Simulation summary

formula & case & functional & remark & result \\
\hline
SrTiO$_3$ perovskite with 2 La on Sr sites and 1 strontium vacancy per 8 f.u. & lowest in energy of the arrangements tried, relaxed to σ$_{ij}$ = 0, P$\bar{4}$m2 space group & r2SCAN+rVV10 & not checked against measurements & ECN of Sr 11.4; maximum atomic displacement of Sr relative to its ideal position 0.04 Å; average Ti bond length 1.948 Å; smallest nearest-neighbor distance around Ti 1.905 Å; ECN of Ti 5.9; maximum atomic displacement of Ti relative to its ideal position 0.06 Å \\
Sr-doped polar orthorhombic Hf$_{0.5}$Zr$_{0.5}$O$_2$ (Pca2₁) with Sr on 6.25% of cation sites and charge-compensating vacancies on 3.12% of O sites & (111) film, +2% epitaxial strain, one Hf$_{15}$Zr$_{15}$Sr$_2$O$_{62}$ SQS supercell & r2SCAN+rVV10 & - & effective coordination number (ECN) of Sr 6.3; average bond length of Sr 2.474 Å; effective coordination number (ECN) of Hf 6.5; average bond length of Hf 2.134 Å; effective coordination number (ECN) of Zr 6.3; average bond length of Zr 2.144 Å \\
Sr-substituted m-phase HfO$_2$ (P21/c) with a Sr cation fraction of 3.12% and a compensating O-vacancy fraction of 1.56% & coherent with the (111) plane of the polar phase at +1% biaxial strain, in its own most stable orientation, one SQS supercell (Hf$_{31}$SrO$_{63}$) & r2SCAN+rVV10 & - & effective coordination number (ECN) of Sr 5.7; average bond length of Sr 2.407 Å; effective coordination number (ECN) of Hf 6.6; average bond length of Hf 2.116 Å; effective coordination number (ECN) of O 3.3; average bond length of O 2.115 Å \\
P42/nmc tetragonal Hf$_{0.5}$Zr$_{0.5}$O$_2$, Sr on 3.12% of cation sites, compensating O vacancies on 1.56% of O sites & cell and ions relaxed to zero stress, single Zr$_{16}$Hf$_{15}$SrO$_{63}$ SQS cell & r2SCAN+rVV10 & the tetragonal cell is distorted, and is tetragonal only on average & effective coordination number (ECN) of Sr 7.0; average bond length of Sr 2.476 Å; effective coordination number (ECN) of Hf 6.5; average bond length of Hf 2.126 Å; effective coordination number (ECN) of Zr 6.6; average bond length of Zr 2.148 Å \\